Calculated properties

Within PBEsol, TiTa2W2B4C3(11-20) surface (P-6m2) is found to have a specific surface energy of 3.82 J/m^2.
Within r²SCAN+U, Cu2WO5 (C2/m) is found to have a mass per unit volume of 6.03 g/cm³ and an energy relative to the most stable decomposition products of 78 meV per atom.
Sc5C2 (P-3m1) was studied in r2SCAN, where its formation energy per atom equals -0.49 eV/atom.
Within r2SCAN, MgFeCu2 (Cm) is found to have a mass per unit volume of 6.28 g/cm³, an energy relative to the most stable decomposition products of 54 meV per atom, an E_coh of 3.58 eV/atom and a DOS(EF) of 0.45 per eV per atom.
Within r2SCAN, GdSc3O6 (P63/m) is found to have a formation energy per atom of -3.79 eV/atom.
Co2Te3 (P-31c) was studied in r²SCAN+rVV10, where its mass per unit volume equals 8.02 g/cm³, its energy relative to the most stable decomposition products equals 28 meV per atom, its E_coh equals 3.64 eV/atom and its DOS(EF) equals 0.32 per eV per atom.
VWSi2 (P21) was studied in r2SCAN, where its mass per unit volume equals 8.76 g/cm³, its energy relative to the most stable decomposition products equals 102 meV per atom, its E_coh equals 5.82 eV/atom and its DOS(EF) equals 0.39 per eV per atom.
Within r2SCAN, Zr3Cu5 (C2/c) is found to have a mass per unit volume of 7.85 g/cm³, an energy relative to the most stable decomposition products of 26 meV per atom, an E_coh of 4.72 eV/atom and a DOS(EF) of 0.69 per eV per atom.